First-principles data

- AcK2NdO4 (P2/m, #10): r²SCAN n-type DOS effective mass 1.0 m_0, conduction band effective density of states N_c at 300 K 2.7e+19 cm⁻³, splitting between the lowest and second-lowest conduction bands 0.05 eV, effective hole mass 1.4 m_0, density of states effective mass of holes 1.7 m_0, hole effective density of states (Nv) at 300 K 5.3e+19 cm⁻³
- Br6GaK3Na2 (C2/m, #12): r2SCAN+rVV10 n-type DOS effective mass 1.2 m_0, conduction band effective density of states N_c at 300 K 3.1e+19 cm⁻³, splitting between the lowest and second-lowest conduction bands 0.55 eV, effective hole mass 5.7 m_0, density of states effective mass of holes 13 m_0, hole effective density of states (Nv) at 300 K 1.2e+21 cm⁻³